orthorhombic CsCNSe (#62), (100) surface plane, 8.1 Å film | SCAN+rVV10 | electron affinity χ 1.27 eV
LiYbO2 (lithium ytterbium oxide), (001) thin film, about 7 Å thick, with Y for the outermost Yb | rMS-RPBEl (remark: 4f levels left out) | electron affinity χ 1.08 eV
monoclinic Pb2Sn2SeTe3 (#12), (010) surface plane, 11.1 Å film | r2SCAN+rVV10 | electron affinity χ 4.28 eV
HgP2 (P43212), (001) surface, 14.7 Å film | DFT (r2SCAN) | electron affinity χ 3.42 eV
trigonal Tl2GeF6 (#164), (11-20) surface plane, 8.7 Å film | hybrid DFT (HSE06) | electron affinity χ 2.66 eV
Ca2LaSbO6 (P21/c), (001) surface, 16.5 Å film | r2SCAN+D4 (remark: doubtful: the cells may differ in a second way, such as a distortion that only some of them made, so their differences needn't come from the stated change) | electron affinity χ 0.98 eV
rhombohedral Cd5S3Te2 (#160), (11-20) surface plane, 8.6 Å film | optPBE-vdW | electron affinity χ 4.38 eV
rhombohedral MgPb3S4 (magnesium lead sulfide) (#166), (10-10) surface plane, 5.8 Å film | DFT-PBEsol | electron affinity χ 4.62 eV